Cu2ReCl6 (space group P-31c) by r²SCAN+rVV10 -> shear modulus 8 GPa, Young's modulus 22 GPa
FrRaHgSb (space group F-43m) by r2SCAN -> shear modulus 11 GPa, Young's modulus 28 GPa
MnIrPt (space group P4mm) by r2SCAN -> shear modulus 124 GPa, Young's modulus 316 GPa
SrLaFeTcO6 (space group P4/mmm) by r²SCAN+U -> shear modulus 90 GPa, Young's modulus 233 GPa
Na2BeSiO4 (space group I-4) by r2SCAN -> shear modulus 56 GPa, Young's modulus 141 GPa
Na4WO5 (space group P-1) by r2SCAN -> shear modulus 48 GPa, Young's modulus 116 GPa
GdFe3Si2 (space group P6/mmm) by r2SCAN -> shear modulus 79 GPa, Young's modulus 198 GPa
InGaGe2Te (space group I-4m2) by r²SCAN+rVV10 -> shear modulus 29 GPa, Young's modulus 74 GPa
K2ScIO6 (space group Fm-3m) by r2SCAN -> shear modulus 94 GPa, Young's modulus 230 GPa
Hf2Mn4Zn3C3 (space group Cmcm) by PBEsol -> shear modulus 122 GPa, Young's modulus 302 GPa
Th3Ga2P2 (space group R-3m) by r2SCAN -> shear modulus 64 GPa, Young's modulus 160 GPa
perovskite MgNi3C by PBEsol -> shear modulus 61 GPa, Young's modulus 166 GPa
Pt2CuGa (space group I4/mmm) by r2SCAN -> shear modulus 67.7 GPa, Young's modulus 184 GPa
Si4SO10 (space group C2) by r²SCAN+rVV10 -> shear modulus 23 GPa, Young's modulus 59 GPa
Fe3InRh2O9 (space group R-3c) by r²SCAN+U -> shear modulus 78 GPa, Young's modulus 207 GPa
Cu2ZnMn(AsO4)2 (space group Pmma) by r²SCAN+U -> shear modulus 44 GPa, Young's modulus 119 GPa